1. As1 Cs1 F6 (space group R-3, #148): DFT (r2SCAN) field gradient Vzz (Cs) 1.67 ×10²¹ V/m², field gradient's asymmetry (Cs) 0.00, quadrupole coupling size (Cs) 0.138 MHz, highest NQR line (Cs) 0.030 MHz, field gradient Vzz (As) -0.28 ×10²¹ V/m², field gradient's asymmetry (As) 0.00
2. As1 Bi1 Se3 (space group P2<sub>1</sub>/m, #11): r2SCAN+rVV10 hydrostatic bulk modulus 26.1 GPa
3. Pd4Pt7In (space group P-1): DFT (r2SCAN) field gradient Vzz (In) 2.77 ×10²¹ V/m², field gradient's asymmetry (In) 0.45, quadrupole coupling size (In) 51.8 MHz, highest NQR line (In) 8.49 MHz
4. Si1 Sr2 Zn7 (space group P-4m2, #115): DFT (r2SCAN) volume 19.7 Å³ per atom
5. Cs1 F6 O6 Sc3 Se2 (space group P-3m1, #164): DFT (r2SCAN) field gradient Vzz (Cs) 4.44 ×10²¹ V/m², field gradient's asymmetry (Cs) 0.00, quadrupole coupling size (Cs) 0.368 MHz, highest NQR line (Cs) 0.079 MHz, field gradient Vzz (Se) -34.5 ×10²¹ V/m², field gradient's asymmetry (Se) 0.00
6. Au12 Ga1 Mg3 (space group P4/mmm, #123): DFT (r2SCAN) mean Bader basin volume (Mg) 5.6 Å³, mean Bader basin volume (Au) 20.5 Å³, mean Bader basin volume (Ga) 13.3 Å³
7. Ag2 Al2 Ga4 Mg3 (space group P-3m1, #164): DFT (r2SCAN) interband ε2 (3 eV) 18, interband ε2 (5 eV) 2.9
8. Mn1 O10 P2 V2 (space group P2<sub>1</sub>/c, #14): r2SCAN+U energy above hull 0.0 meV/atom, density 3.59 g/cm³
9. Fr3 H5 Pt1 (space group P4/mbm, #127): r2SCAN+rVV10 energy above hull 0.0 meV/atom, density 6.89 g/cm³, formation energy with spin-orbit coupling -0.396 eV/atom
10. Eu2 Ni2 Si1 (space group Immm, #71): hybrid DFT (HSE06) calculated band gap 0.00 eV
11. Co9 Mn1 Ta2 (space group P4/mmm, #123): DFT (r2SCAN) permittivity at 633 nm (ε1) 5.0, permittivity at 633 nm (ε2) 33
12. Mg3 Pd2 Zn1 (space group P4/mmm, #123): DFT (r2SCAN) unscreened plasma energy of free electrons 7.00 eV, least unscreened plasma energy over polarisations 6.64 eV, lowest plasmon 8.48 eV, plasmonic quality −ε1/ε2 at 633 nm 1.1, sunlight absorbed by an opaque piece 21 %, daylight through a 10 nm film 26 %